DFT results

Formula; Symmetry; Functional; DOS near E_F (about ±0.4 eV) [states/eV per atom]
MoVS3Se; No. 6; r2SCAN+D3(BJ)-ATM; 0.506